First-principles data

At the PBEsol level, AgAl12CuPt2Ru2 [#107] (remark: doubtful: the cell and its end members may not have kept one structure) shows an energy of mixing from RuPtCuAl6 and RuPtAgAl6 in the P4mm structure of -0.769 meV/atom.